crystal, symmetry, functional, result
RhNiLi4O6, C2, r2SCAN+U, shortest Ni–O bond length 1.89 Å; shortest Rh–O bond length 1.94 Å; shortest Li–O bond length 2.02 Å
silicon(IV) oxide, Ama2, r2SCAN meta-GGA, shortest Si–O bond length 1.61 Å
NpCsO4, P2_1/c, r2SCAN meta-GGA, shortest Np–O bond length 1.82 Å; shortest Cs–O bond length 3.03 Å
Ir2TiZrCa, I-4m2, r2SCAN meta-GGA, nearest-neighbour Ir–Ir distance 2.57 Å; shortest Ti–Ir bond length 2.63 Å; shortest Zr–Ir bond length 2.63 Å; shortest Ca–Ir bond length 3.35 Å
Ir2TiCaGe, I-4m2, r2SCAN meta-GGA, shortest Ir–Ge bond length 2.53 Å; shortest Ti–Ir bond length 2.53 Å; shortest Ca–Ir bond length 3.14 Å
La2ONBr, C2/m, r2SCAN meta-GGA, shortest La–N bond length 2.19 Å; shortest La–O bond length 2.35 Å; shortest La–Br bond length 3.38 Å
C15H17N3O3, P-1, r2SCAN+rVV10, shortest H–N bond length 1.03 Å; shortest C–H bond length 1.08 Å; shortest C–O bond length 1.23 Å; shortest C–N bond length 1.33 Å; nearest-neighbour C–C distance 1.39 Å
TaTl2Cl4F2, C2/m, r2SCAN+rVV10, shortest Ta–F bond length 1.90 Å; shortest Ta–Cl bond length 2.45 Å; shortest Tl–F bond length 3.22 Å
Hf2LaBa3O9, P-3m1, r2SCAN meta-GGA, shortest Hf–O bond length 2.04 Å; shortest La–O bond length 2.34 Å; shortest Ba–O bond length 3.01 Å
BiCuY4, P2_1/m, r2SCAN meta-GGA, shortest Y–Cu bond length 2.73 Å; shortest Y–Bi bond length 3.18 Å
Cr2EuNaO8, I-4m2, r2SCAN meta-GGA, shortest Cr–O bond length 1.64 Å; shortest Eu–O bond length 2.37 Å; shortest Na–O bond length 2.40 Å
AlMnSr2Se5, Cmc2_1, r2SCAN+rVV10, shortest Al–Se bond length 2.32 Å; shortest Mn–Se bond length 2.53 Å; shortest Sr–Se bond length 3.05 Å
HfPu3Rb4Te8, R-3m, r2SCAN+rVV10, shortest Hf–Te bond length 2.94 Å; shortest Pu–Te bond length 3.15 Å; shortest Rb–Te bond length 3.58 Å
Hf2ON2, P1, r2SCAN meta-GGA, shortest Hf–N bond length 2.03 Å; shortest Hf–O bond length 2.11 Å
HoTl, Pm-3m, r2SCAN meta-GGA, shortest Ho–Tl bond length 3.25 Å
sodalite-type Al6Ca4O12S, I-43m, r2SCAN meta-GGA, shortest Al–O bond length 1.75 Å; shortest Ca–O bond length 2.27 Å; shortest Ca–S bond length 2.78 Å
CaCu4Sb2, R-3m, r2SCAN meta-GGA, nearest-neighbour Cu–Cu distance 2.57 Å; shortest Cu–Sb bond length 2.60 Å; shortest Ca–Sb bond length 3.17 Å
CuLi2SiO4, I-42m, r2SCAN meta-GGA, shortest Si–O bond length 1.63 Å; shortest Li–O bond length 1.94 Å; shortest Cu–O bond length 1.97 Å
Fe3Ge2, R-3m, r2SCAN meta-GGA, nearest-neighbour Fe–Fe distance 2.48 Å; shortest Fe–Ge bond length 2.49 Å
Sn4AgMg3Sr2, P-4m2, r2SCAN meta-GGA, shortest Mg–Sn bond length 2.76 Å; shortest Ag–Sn bond length 2.88 Å; shortest Sr–Sn bond length 3.56 Å
MnCe2K2Se6, C2/m, r2SCAN+rVV10, shortest Mn–Se bond length 2.73 Å; shortest Ce–Se bond length 2.85 Å; shortest K–Se bond length 3.28 Å
HfScP2, R-3m, r2SCAN meta-GGA, shortest Hf–P bond length 2.62 Å; shortest Sc–P bond length 2.64 Å
VInTl2Br6, P-1, r2SCAN+U+rVV10, shortest V–Br bond length 2.54 Å; shortest In–Br bond length 3.13 Å; shortest Tl–Br bond length 3.32 Å
InPtMg2, P4/mmm, r2SCAN meta-GGA, shortest Mg–Pt bond length 2.72 Å; nearest-neighbour In–In distance 3.09 Å